First-principles data

scandium nickel phosphide (ScNiP) (space group Pnma, No. 62) was studied in r2SCAN meta-GGA, where its magnitude of C_Q(Ni) equals 5.75 MHz, its highest ν_NQR(Ni) equals 2.94 MHz, its electric field gradient (EFG) V_zz at phosphorus nuclei equals 3.91 ×10²¹ V/m² and its asymmetry parameter η of the P EFG tensor equals 0.36.

Br₄IIn (space group C2/c, No. 15) was studied in r2SCAN+rVV10, where its magnitude of C_Q(I) equals 2908 MHz and its highest ν_NQR(I) equals 872 MHz.